Computed values

At the r²SCAN+U level, NbVF6 [P63/mmc] shows a largest atomic moment of 2.23 μB, a magnetisation of 0.00 T and a lead of parallel spins over the best other order of -16 meV per magnetic atom.